Simulation summary

Compound & Symmetry & System & Theory & Result \\
\hline
Ag$_{2}$CuSn & Pm & +1.2% biaxial strain in the (001) plane & SevenNet-0 (machine-learned potential) & energy relative to the unstrained cell 0.963 meV/atom; mean in-plane stress, positive in tension 0.721 GPa \\
Sn$_{3}$Ge$_{8}$Si$_{3}$ & Cm & +0.75% uniaxial strain along [001] & SevenNet-0 (machine-learned potential) & energy relative to the unstrained cell 0.179 meV/atom; uniaxial stress, positive in tension 0.305 GPa \\